Calculated properties

1. Pca2_1 ZrO2 (001) slab in vacuum (4 cation layers), c-axis polarization, 1×2 surface periodicity, positive face gaining and negative face losing 1 O²⁻ per 53 Å²: r2SCAN+rVV10 (remark: not checked against measurements; it may have no barrier to the lower form; only metastable) E_surf (mean of both faces) 2.10 J m-2, total energy relative to the bulk m-phase (P21/c) 910.8 meV per cation, energy relative to the most stable structure found for this film 97 meV per cation, electron potential energy in vacuum outside the positive polar surface minus that outside the negative one -0.87 eV
2. a-In–Ga–Zn–O with cation ratio In:Ga:Zn = 4:1:1, In atom (bonded to 6 O at 2.12 to 2.25 Å), sample 4, generated by quenching, no defect introduced: r2SCAN with semicore states (remark: such values missed their lab check, which had only other elements; a learned potential made the glass) nuclear quadrupole interaction constant C_Q(¹¹⁵In) 128 MHz